PBE+D3(BJ) run on VSnSe4 (space group P-3m1), +2.25% biaxial strain in the (0001) plane, other dimensions held finished: mean distance to the nearest neighbour = 2.634 Å, shortest distance from V to its first shell of neighbours = 2.565 Å, longest distance from V to its first shell of neighbours = 2.565 Å
DFT-PBEsol run on InTl3C3 (space group P-6m2) (remark: doubtful) finished: mean distance to the nearest neighbour = 2.194 Å